r2SCAN gives La₈PtGa₂ (No. 12) a nearest neighbours (La–Pt) of 3.03 Å and a nearest neighbours (La–Ga) of 3.17 Å.
r²SCAN+rVV10 gives La4SnS3 (I4/mmm) a calculated band gap of 0.00 eV.